Computed values

| Crystal | Symmetry | Functional | Result | lab value |
|---|---|---|---|---|
| CoPdGeSi | Pmm2, No. 25 | DFT (PBE) | density 8.060 g/cm³; mean distance to the nearest neighbour 2.398 Å; lattice constant a 3.256 Å; lattice constant b 3.303 Å; lattice constant c 5.097 Å; mean distance from the Pd site to its 10 nearest neighbours 2.677 Å | - |
| ordered In0.5Ga0.5Sb | P3m1, No. 156 | DFT (PBEsol) | density 5.627 g/cm³; mean distance to the nearest neighbour 2.698 Å; lattice constant a 4.452 Å; lattice constant c 7.359 Å; mean distance from the Ga site to its 4 nearest neighbours 2.690 Å | - |
| Tl3AsO3 | R3m, No. 160 | DFT (r2SCAN) | density 8.303 g/cm³; mean distance to the nearest neighbour 2.131 Å; lattice constant a 8.806 Å; lattice constant c 6.576 Å; mean distance from the O site to its first shell of neighbours 1.789 Å | - |
| Y2O3 | Pccn | DFT (r2SCAN) | density 5.095 g/cm³; mean distance to the nearest neighbour 2.207 Å; lattice constant a 3.933 Å; lattice constant b 12.24 Å; lattice constant c 6.113 Å; shortest distance from Y to another atom 2.197 Å | Y2O3 (Ia-3): density 5.01 g/cm³ (theoretical density) |